DFT results

the transition state of the gas-phase oxidative addition Rh(Me-amd)(CO) + CH4 → RhH(Me-amd)(CH3)(CO) (singlet path; Me-amd: N,N'-dimethylacetamidinate) was studied in ωB97X-D3(BJ), where its imaginary frequency magnitude equals 602 cm-1 and its Hirshfeld fragment charge (first reactant) equals 0.08 e.
Within HSE06-D3(BJ)//r²SCAN+rVV10, the etch step (*O)2Si(OH)2 + H2O(g) → (*O)Si(OH)3 + *OH (H2O breaking the Si-O back bond) on a-SiO₂ with 4.1 OH/nm² (initial Si site coordination: 4 O at 1.60/1.63/1.64/1.64 Å, A_cell = 1.45 nm²) (remark: not checked against measurements; one patch of a glass that a learned potential made; one site of one small amorphous model; the surface is metastable, as it has a lower form) is found to have a reaction energy from the separated reactants to the product of -0.26 eV and a lowest reaction energy found among the sites, separated reactants to product of -0.42 eV.
Within LAK with a full core hole on r²SCAN geometries, an O atom (neighbours In at 2.08 Å (which has 5 O), In at 2.20 Å (6 O), In at 2.22 Å (5 O), In at 2.34 Å (5 O); 2.47 Å from the defect) at an O vacancy (charge +2; the missing O was bonded to 3 In and 1 Zn; nearest metals In at 2.2 Å, In at 2.4 Å, Zn at 2.7 Å, In at 2.7 Å and Zn at 2.9 Å) in a-InGaZnO (In:Ga:Zn = 3:1:1) (remark: such values missed their lab check; a learned potential made the glass) is found to have a shift in the O K-edge absorption threshold with respect to the same atom without the defect of -0.18 eV and an O K-edge XANES centroid shift (same atom, with defect minus without) of 0.02 eV.
INT2 for cleavage of the Si-Si bond of the silicon model cluster Si(SiH₃)(OH)₂-SiH₃ by OH⁻ in aqueous solution (1 further explicit water, etchant at 1 mol/L, associative path; at this point: with the bond broken and a new group on the center) was studied in ωB97M-V/SMD//B3LYP-D4, where its central Si atomic charge (IAO) equals 1.56 e and its IAO atomic charge on the departing Si atom equals -0.27 e.
The band of the symmetric Ge-H stretch of GeH3 bonded to Ge (one mode per cell) at the reacting site after the step Ge2H6(g) → Ge2H5* + H* (at the two atoms of one dimer (bare Si and bare Ge)) on otherwise hydrogen-saturated 2×1 silicon (001) surface (computational cell 2.4 nm² in area) was studied in rev-vdW-DF2 (remark: not checked against measurements; the product may have lower forms), where its IR band intensity per simulation cell (electric field along the surface normal) equals 7.9 km/mol.
Mg diffusion along the Rh(111)/Ti-terminated TiN(111) coincidence interface (16:13 surface unit cells, twist angle 13.9°, in-plane strain in TiN of -0.4% and -0.4%) was studied in PBEsol (remark: the same calculation in r2SCAN missed its lab check; an idealized interface; metastable, as the host can rebuild around the defect), where its E_segr vs the solute in its ground-state site in bulk Rh (<0 = bound) equals -0.15 eV.
Within HISS, near-interface N_O plus H in an a-Al₂O₃/a-In₃GaZn₂O₈ stack (a-In₃GaZn₂O₈ side of interface 1, d = 0.1 Å) (remark: one site in one model; a metastable level in HSE06; the passivant doesn't stay bonded at the defect; includes a wider rearrangement of the stack; the same calculation in HSE06 missed its lab check) is found to have a +3/+2 trap level above the valence band edge of amorphous In₃GaZn₂O₈ of 1.66 eV.
an extra Mo atom in low-density amorphous SiO₂ (0 charge state, average over supercells) was studied in HSE06 on r²SCAN geometries (remark: not checked against measurements; the glass is a bond-switching model; an electronic state is unsure), where its overall barrier to travel 10 Å from the most stable position equals 2.10 eV.
the reaction Al(acac)I2* → Al(acac)I* + I* on Al-terminated Ni2Al3(10-11) (acac: acetylacetonate) was studied in optB88-vdW//rev-vdW-DF2 (remark: the same calculation in rev-vdW-DF2 missed its lab check; no saddle, as the path falls straight to the products), where its E_max(proposed path) − E(adsorbed reactant) equals 0.04 eV and its top of the proposed energy profile, with the gas-phase reactant as the zero of energy equals -2.98 eV.
The ligand transfer F* + CCl4 → Cl* + CFCl3, which hands Cl to a top Al atom (originally bonded to 2 O and 2 F) on a-Al₂O₃ with an areal fluorine density of 7.2×10¹⁴ cm⁻² (periodic surface cell, 1.11 nm² in area) was studied in RPBE//r²SCAN+rVV10 (remark: r2SCAN+rVV10 missed its lab check on barriers; a higher saddle may lie on the way; a lower path may exist; one patch of a glass that a learned potential made; the saddle may be that of another motion; the surface is metastable, as it has a lower form), where its ΔE‡ relative to the adsorbed state equals 1.10 eV, its transition state energy with respect to the separated reactants equals 1.28 eV, its reverse barrier height referenced to the adsorbed products equals 0.96 eV and its overall barrier including desorption (largest rise from any state to a later one) equals 1.28 eV.
the first transition state in the aqueous cleavage of the Si-Si bond of Si(SiH3)F2-SiH3 (a cluster model of silicon) by HF2⁻ (6 further explicit waters, etchant at 1 mol/L, associative path; at this point: Si-F forms) was studied in ωB97M-V/SMD//B3LYP-D4, where its Wiberg bond order (WBO) of the silicon–silicon bond to the leaving group equals 0.94, its central Si atomic charge (IAO) equals 1.16 e, its IAO atomic charge on the departing Si atom equals 0.35 e and its Wiberg index for the partially formed Si-F bond equals 0.17.
Vacancy-assisted Os migration in hexagonal HfB₂ in P6/mmm (substitutional on the Hf site, paired with V_Hf) was studied in optB86b-vdW on r²SCAN geometries (remark: not checked against measurements; an upper bound; activation energies built on it missed their lab check), where its migration energy in the (001) plane equals 5.59 eV, its upper bound on the 3D migration barrier equals 8.88 eV and its highest saddle-point energy for solute jumps, relative to the most stable solute–vacancy pair equals 4.55 eV.
Within RPBE//r²SCAN+rVV10, the etch step (*C)3CH + F(g) → (*C)3C• + HF(g) (F• taking H) on diamond(111), with one H on each top C atom (0.88 nm² cell) (remark: not checked against measurements) is found to have an energy of the separated products relative to the separated reactants of -1.75 eV, a reaction energy from the separated reactants to the adsorbed products, before desorption of -1.99 eV and a desorption energy of the product molecule of 0.24 eV.
Within transition-state theory with Eckart tunneling on PBE0-D3(BJ)//ωB97X-D3(BJ), Ga(CH₃)₃ + (CH₃)₂NNH₂ → Ga(CH₃N(CH₃)NH)(CH₃)₂ + CH₄ (protonolysis, gas phase) (remark: the same calculation in ωB97M-V missed its lab check on rates) is found to have a log10 of the high-pressure-limit rate constant (cm³ molecule⁻¹ s⁻¹) at 100 °C of -21.5, a log10 of the high-pressure-limit rate constant (cm³ molecule⁻¹ s⁻¹) at 200 °C of -20.3, a log10 of the high-pressure-limit rate constant (cm³ molecule⁻¹ s⁻¹) at 300 °C of -19.3 and a log10 of the high-pressure-limit rate constant (cm³ molecule⁻¹ s⁻¹) at 400 °C of -18.7.
The complex formed by Sn at the Ga position and a Ga-site vacancy in zinc-blende GaAs in F4̄3m (total magnetization (μB): 2 for q = 0, 1 for q = -1) was studied in HSE06 (remark: the carrier changes its orbital on the way; such barriers missed their lab check, and real ones can be far lower), where its non-radiative electron-capture barrier by Marcus theory, starting from charge state 0 equals 1.55 eV and its activation barrier for capture of a hole at charge -1, Marcus model equals 0.05 eV.
An O atom (bonded to 3 Ga at 1.87 to 1.94 Å) in amorphous Ga-Zn oxide (Ga:Zn = 5:1) (defect-free, quenched sample 6) was studied in HSE06 on r²SCAN geometries (remark: such values missed their lab check; a learned potential made the glass), where its ¹⁷O quadrupolar coupling constant C_Q equals 6.13 MHz.